PBEsol+D3 gives tetragonal NaAgGa2S4 (space group I-4, tetragonal) (remark: without LO-TO splitting) a highest Γ-point phonon frequency of 382 cm-1.
r2SCAN meta-GGA gives rhombohedral KYSeTe (space group R3m, rhombohedral) (remark: without LO-TO splitting) a highest Γ-point phonon frequency of 198 cm-1.